First-principles data

HSE06 ΔSCF on r²SCAN+rVV10 geometries predicts that a surface F atom (bonded to Hf, and to Zr of the adsorbate; 0.1 Å below the adsorbate-free surface's top heavy atom) beside intact adsorbed ZrCl4 on fluorinated monoclinic HfO2(-111), with 18.3 F per nm² (coverage 0.76 per nm²) (remark: its lab check passed, but had no case like this; the surface is metastable, as it has a lower form; partly dissociated, with a bond stretched by over 18%) has a F 1s BE (vs. E_vac of the adsorbate-free surface, one-point calibration to experiment) of 692.46 eV.
PBEsol ΔSCF on r²SCAN+rVV10 geometries predicts that an F atom (bonded to C, and to Si of the surface) of intact adsorbed hexafluorobutadiene on bare β-Si3N4(0001) (coverage 0.67 per nm²) (remark: its lab check passed, but had no case like this; the surface is metastable, as it has a lower form; at best metastable, as a reacted form is lower; less sure, as electrons probably drifted into a level that the hole pulls down) has a F 1s BE (vs. E_vac of the adsorbate-free surface, one-point calibration to experiment) of 695.26 eV.